First-principles data

BiZnAu₆ in P4/mmm
functional: r2SCAN meta-GGA
reflectivity for light of wavelength 450 nm: 64 %
reflectivity for light of wavelength 550 nm: 68 %
reflectivity for light of wavelength 633 nm: 74 %
reflectivity for light of wavelength 650 nm: 74 %

ZnAu₂Ag₂ in Cmc2₁
functional: r2SCAN meta-GGA
reflectivity for light of wavelength 450 nm: 71 %
reflectivity for light of wavelength 550 nm: 75 %
reflectivity for light of wavelength 633 nm: 83 %
reflectivity for light of wavelength 650 nm: 83 %

In₂Pd₃Sr in P6/mmm
functional: r2SCAN meta-GGA
reflectivity for light of wavelength 450 nm: 47 %
reflectivity for light of wavelength 550 nm: 61 %
reflectivity for light of wavelength 633 nm: 65 %
reflectivity for light of wavelength 650 nm: 64 %

EuHg in Pm-3m
functional: r2SCAN meta-GGA
reflectivity for light of wavelength 450 nm: 58 %
reflectivity for light of wavelength 550 nm: 53 %
reflectivity for light of wavelength 633 nm: 57 %
reflectivity for light of wavelength 650 nm: 58 %

Ag₂TbSi₂ in I4/mmm
functional: r2SCAN meta-GGA
reflectivity for light of wavelength 450 nm: 45 %
reflectivity for light of wavelength 550 nm: 45 %
reflectivity for light of wavelength 633 nm: 50 %
reflectivity for light of wavelength 650 nm: 51 %

Al₂FeY₆ in P-62m
functional: r2SCAN meta-GGA
reflectivity for light of wavelength 450 nm: 48 %
reflectivity for light of wavelength 550 nm: 41 %
reflectivity for light of wavelength 633 nm: 48 %
reflectivity for light of wavelength 650 nm: 50 %

Al₇AgBa₂ in P-4m2
functional: r2SCAN meta-GGA
reflectivity for light of wavelength 450 nm: 60 %
reflectivity for light of wavelength 550 nm: 59 %
reflectivity for light of wavelength 633 nm: 59 %
reflectivity for light of wavelength 650 nm: 58 %

ZnCu₃Y in I4mm
functional: r2SCAN meta-GGA
reflectivity for light of wavelength 450 nm: 48 %
reflectivity for light of wavelength 550 nm: 68 %
reflectivity for light of wavelength 633 nm: 77 %
reflectivity for light of wavelength 650 nm: 78 %